Calculated properties

Compound  Symmetry  System  Functional  Remark  Result
3C-SiC  F-43m  Cu on Si's site, 3C polytype, charge +1, spin 1, about C3v symmetry, nucleus: C with 3 Si at 1.87 to 1.89 Å and 1 Cu at 2.00 Å, 2.0 Å from the atom with the most spin, mean of 3 alike  HSE06  -  isotropic ¹³C hyperfine coupling constant 25.8 MHz; dipolar part of the ¹³C hyperfine interaction, (A∥ − A_iso)/2 17.6 MHz; Voronoi atomic spin population ρ 0.385 electrons; atomic s spin population ρs (PAW sphere) 0.014 electrons; integrated p spin density inside the atomic PAW sphere 0.209 electrons
reaction AlH(CH3)2* → AlH(CH3)* + CH3* on Al/Ir-terminated IrAl(110) precovered with 2.9 CH2CHCH2 per nm²  -  1.02 nm² cell  r2SCAN+rVV10//rev-vdW-DF2  this method puts whole depositions too far uphill; a bond is so stretched that an adsorbate may be little more than its pieces  reaction energy with each species adsorbed separately -0.22 eV
AlH(CH3)2* → Al(CH3)2* + H* on the Al-terminated Al3Ta(110) surface with 8.6 CH3/nm² preadsorbed  -  1.4 nm² cell  RPBE//rev-vdW-DF2  an adsorbed state may be short-lived; the layer has a lower arrangement that the search missed; the layer rearranges into a higher form than its reference, and a lower one may exist  forward activation barrier from the adsorbed reactant 2.48 eV
m-HfO2(010) between two Mo(110) contacts (5.6 extra O/nm²)  -  O atom (bonded to 1 Hf at 1.97 Å and 2 Mo at 2.03 to 2.09 Å; 3.4 Å from the defect's centre; 1.3 Å outside the electrode's outer plane) at Y on Hf's site (3.0 Å into the monoclinic HfO2(010) from the electrode's outer plane) in a stack  r2SCAN ΔSCF  atoms' shifts narrowly missed their lab check; one small model of the interface; atoms move off their sites; the shift's zero is unsure by a few tenths of an eV  O 1s binding energy shift referenced to the average in defect-free monoclinic HfO2(010) at 3–5.5 Å from the metal -0.21 eV
amorphous In-Ga-Zn oxide (In:Ga:Zn = 2:3:1)  -  O atom (bonded to 2 In and 1 Zn; 2.91 Å from the defect) at an O vacancy (charge 0; the missing O was bonded to 3 In; nearest metals In at 1.4 Å, In at 2.1 Å, In at 2.2 Å, Ga at 3.1 Å and Zn at 3.3 Å)  r2SCAN  such values missed their lab check; a learned potential made the glass  nuclear quadrupole coupling constant C_Q of ¹⁷O 5.11 MHz; asymmetry parameter η of the electric field gradient tensor 0.84
Co monomer on Cu(100) with a quarter of the first-layer atoms replaced by Pb  -  -  r2SCAN+rVV10  this method missed its lab check on metal adatoms; the added element's arrangement is assumed; one such structure, met by chance  adsorption energy vs. the gas-phase atom in the incorporated or restructured geometry -4.028 eV
clean Ir(111)  -  surface Ir atom (bonded to 9 Ir, and to Cl of the adsorbate; 0.1 Å above the adsorbate-free surface's top heavy atom; one of 2 alike) beside intact adsorbed InCl3, coverage 0.98 per nm²  r2SCAN on r2SCAN+rVV10 geometries  at best metastable, as a reacted form is lower  Q_Bader of Ir (ground state) 0.09 e; Bader charge on Ir in the core-hole state, including the charge of the hole -0.07 e
antiparallel AbC BaaB stacking of a GaSe-prototype AlSe layer on a ZrS2 layer  -  sites lettered from the bottom, anions in capitals, strained to a common lattice  LDA  not checked against measurements  valence band maximum with respect to the top-surface vacuum level -6.035 eV; CB edge position vs. top vacuum level -5.460 eV
substitutional hydrogen on an oxygen site (H_O) in amorphous SnO2  -  -  r2SCAN  a learned potential made the glass; not checked against measurements; leaves out levels buried in the valence band; some of its traps are shallow in r2SCAN, and may ionise in a larger cell  site-to-site spread (SD) of the occupied defect Kohn-Sham eigenvalue, charge state -1 0.36 eV
Os2Al3  I4/mmm  free-standing 0.88 nm thick (110) film, 4 atomic layers  r2SCAN  -  relaxed interlayer distance between layers 1 and 2 from the top 2.205 angstrom; relaxed interlayer distance between layers 2 and 3 from the top 2.177 angstrom; relaxed interlayer distance between layers 3 and 4 from the top 2.205 angstrom
Si dangling bond (backed by one Ge, one O and one Si) near the interface of HfO2/SiO2 on Si0.5Ge0.5(001) strained to Si  -  0.7 Å into the Si0.5Ge0.5 from interface 1, the upper (001) face of Si0.5Ge0.5 against SiO2, total charge 0, reaction: Si-H → H in one of that atom's back bonds  r2SCAN  one path at one site in one model; the end is hardly a minimum; only H's modes are counted, with one too many at the saddle; the same calculation in HSE06 missed its lab check  zero-point energy of the transition state minus that of the reactant state, with hydrogen -0.042 eV; zero-point energy of the transition state minus that of the reactant state, with deuterium -0.029 eV; ZPE correction to the reverse activation energy (H) -0.011 eV; zero-point shift of the backward barrier, ²H -0.008 eV; ΔZPE of reaction for H -0.030 eV; ZPE correction to the reaction energy (D) -0.021 eV
a-Si3N4 with NH2 and NH surface densities of 4.3 and 4.3 nm⁻²  -  band of the antisymmetric N-H stretch of NH2 bonded to Si (the higher in wavenumber of 2 such; one mode per cell) at the reacting site before the step N-H* + Hf(NMe2)4 → N-Hf(NMe2)3* + HNMe2, 1.2 nm² cell  r2SCAN+rVV10  not checked against measurements; one small patch, and a learned potential made the glass  IR intensity per cell from the dynamic dipole normal to the surface 3.0 km/mol
initially bare Al(110), then modified (added Cl: 1.1 per nm²)  -  recoil ejection of Cl from the surface, kick along the outward normal to the Cl atom, which has 1 Cl-Al bond to the surface and is outermost, 0.90 nm² cell at 0 K  r2SCAN  this method missed its lab check on differences between elements' cohesive energies  unrelaxed removal energy of neutral Cl (all atoms fixed) 3.83 eV
thermal ALD of Rh on Rh(211) using CpRh(butadiene) followed by O2  -  doses: 10 Pa for 2 s then 100 Pa for 10 s, with 5 s purges  a mean-field microkinetic model on RPBE//rev-vdW-DF2 (worse than guessing on published processes)  this model missed its lab check; every site acts as a step edge in the model; the precursor already loosens a ligand as it lands; the model has no sink for the precursor's carbon, so any that stays limits growth; crowding rests on a rough rule; saturation is unsure, as dense layers rebuild the surface; self-limited growth  net GPC (Rh, 200 °C) 0.93 atoms/nm²; net GPC (Rh, 300 °C) 3.3 atoms/nm²
amorphous In-Ga oxide (In:Ga = 3:1)  -  O atom (bonded to 3 In and 1 Ga; 3.81 Å from the defect) at interstitial H (charge -1; as H on metal; nearest metals In at 1.9 Å, In at 1.9 Å, In at 2.4 Å, In at 3.1 Å and In at 3.2 Å)  r2SCAN  such values missed their lab check; a learned potential made the glass; usually not the lowest form at this charge  nuclear quadrupole coupling constant C_Q of ¹⁷O -1.75 MHz; asymmetry parameter η of the electric field gradient tensor 0.85
a-Si2N2O slab carrying 1.7 NH2, 3.4 OH and 3.4 NH per nm² of surface  -  etch step (*N)(*O)2SiF + HF(g) → (*N)(*O)SiF2 + *OH (HF breaking the Si-O back bond, with a neighbouring group of the surface as the proton's relay), at the Si that starts bonded to F at 1.59, O at 1.62, O at 1.62 and N at 1.70 Å, whose 1.62 Å bond breaks, 1.18 nm² cell  r2SCAN+rVV10  its edge-sharing tetrahedra may be unusually reactive; one patch of a glass that a learned potential made; one site of one small amorphous model; the surface is metastable, as it has a lower form  length of the newly formed Si–F bond in the product 1.63 angstrom; r(O–H) of the shorter new bond in the product 0.97 angstrom; interatomic distance of the longer newly formed O-H bond in the product 0.97 angstrom
gaseous Ni(C2H4)  -  name: (ethylene)nickel  binary-encounter-Bethe (BEB) theory on G0W0 levels//ωB97X-D3(BJ)  not checked against measurements  peak total electron-impact ionisation cross-section 11.7 Å²; electron energy at which the ionization cross section peaks 86 eV
reaction Zr(CH3)2* → Zr(CH2)(CH3)* + H* on Si-terminated ZrSi2(021) (axes c < a < b)  -  -  RPBE//rev-vdW-DF2  this method puts whole depositions too far uphill  reaction energy with each species adsorbed separately -0.58 eV
clean (010) face of orthorhombic NiSi (Pnma, shortest axis b)  -  C atom (in C8H24N4Ta; bonded to 3 H and N; one of 8 alike) of reacted Ta(NMe2)5 (split into C8H24N4Ta (on Ni and Si) and C2H6N (on Ni and Si)), coverage 0.44 per nm²  r2SCAN on r2SCAN+rVV10 geometries  the thin slab distorts; the surface is metastable, as it has a lower form; other products may be lower; a charge-transfer final state, so the main line may lie higher  Bader charge on C in the core-hole state, including the charge of the hole -0.76 e; adsorbate's uptake of Bader electrons in response to core ionisation (overstates the charge transfer) 0.72
reaction Al(CH3)3* → Al(CH3)2* + CH3* on Al-terminated γ-TiAl(110) precovered with 4.4 N(CH3)2 per nm²  -  1.37 nm² cell  harmonic transition-state theory on optB88-vdW//rev-vdW-DF2  the same calculation in rev-vdW-DF2 missed its lab check on clean surfaces' barriers; the layer rearranges into a higher form than its reference, and a lower one may exist; the saddle has no imaginary mode on a rigid slab  common logarithm of the rate constant of the back reaction in s⁻¹ per site, at 300 °C and unit coverages 0.2
CC(O)CHC(CF2)O* → CC(O)CHC(CF)O* + F* step on a η2-CuAl(001) slab with Al/Cu termination, Miller indices referred to axes b < c < a  -  -  harmonic transition-state theory on RPBE//rev-vdW-DF2  the surface itself rearranges  log10(k1/s⁻¹), forward step, T = 200 °C 10.2; log10(k1/s⁻¹), forward step, T = 300 °C 10.7; log10(k1/s⁻¹), forward step, T = 400 °C 11.0; common logarithm of the rate constant of the back reaction in s⁻¹ per site, at 300 °C and unit coverages -2.2
the reaction CH2CHCHCO* → CH2CCHCO* + H* on Al/Ru-terminated RuAl(110)  -  -  harmonic transition-state theory on optB88-vdW//rev-vdW-DF2  the same calculation in rev-vdW-DF2 missed its lab check on barriers  log10(k1/s⁻¹), forward step, T = 200 °C 7.4; log10(k1/s⁻¹), forward step, T = 300 °C 8.5; log10(k1/s⁻¹), forward step, T = 400 °C 9.3; common logarithm of the rate constant of the back reaction in s⁻¹ per site, at 300 °C and unit coverages 7.5; log10 of the reaction probability per gas-surface collision at 300 °C 0.0
alpha-aluminium oxide  R-3c, #167  interstitial oxygen neighboring a gallium-on-aluminum substitution, charge -1, spin 1/2, about C1 symmetry, nucleus: Al with 6 O at 1.84 to 2.04 Å, 2.73 Å from the atom with the most spin  r2SCAN on HSE06 geometries  this charge is never the stable one; the isotropic part lacks core polarization  ²⁷Al isotropic hyperfine coupling constant -11.9 MHz; ²⁷Al anisotropic hyperfine constant b (A∥ = a + 2b) 0.65 MHz
gas-phase dissociative ionization e⁻ + V(SMe)4 → V(SMe)3⁺ (rearranged) + SMe + 2 e⁻  -  -  PBE0-D3(BJ)//ωB97X-D3(BJ)  not checked against measurements  0 K thermochemical limit for the reaction 9.83 eV